{"formula": "C20H28N8Na2NiO6", "sg": "P-1", "xc": "r2SCAN+rVV10", "energy above the convex hull [meV atom⁻¹]": 192, "cohesive energy (E_coh) [eV per atom]": 4.65, "ρ [g cm⁻³]": 1.53}
{"formula": "AlVO4", "sg": "No. 12", "case": "fluorine-on-oxygen substitution (F_O), 4i site, fractional coordinates 0.14, 0, 0.01, growth regime where this defect forms most readily", "xc": "r2SCAN with HSE06 band edges", "remark": "further charges may be stable", "formation energy ΔE_f with the Fermi level at the center of the bandgap [eV]": -0.30}